Calculated properties

At the r2SCAN level, an In atom (neighbours O at 2.06, 2.11, 2.12, 2.22 and 2.51 Å; nearest metal Ga at 2.94 Å; 5.33 Å from the defect) at an O vacancy (charge +1; the missing O was bonded to 1 In, 1 Ga and 2 Zn; nearest metals Ga at 1.9 Å, Zn at 2.0 Å, In at 2.5 Å, Zn at 2.6 Å and Zn at 3.3 Å) in amorphous InGaZnO₄ (remark: a learned potential made the glass; it may ionize in a larger cell; this form is never the stable one in HSE06) shows a net s spin on the atom (in its PAW sphere) of 0.005 electrons, a net p spin on the atom (in its PAW sphere) of 0.001 electrons and a net d spin on the atom (in its PAW sphere) of 0.000 electrons.